* Ti substituting for Ni at the (111) twin boundary in MnP-type NiSi, substituting for Ni 0.8 Å from the boundary plane, one solute atom per 1.14 nm²: r²SCAN (remark: not checked against measurements) solute binding energy relative to a substitutional site in bulk NiSi, negative if bound -1.10 eV
* Cu substituting for Si at the coincidence interface of Pnma NiSi(010) with Ta-terminated WC-type TaN(0001), one solute atom per 1.42 nm², matched at 5:19 surface cells, rotated by 7.4°, TaN strained by 3.5% and -3%: r²SCAN (remark: not checked against measurements; an idealized interface, with no sites tried inside the TaN) segregation energy at the most stable site, relative to a substitutional site in bulk NiSi (negative = favorable segregation) -0.91 eV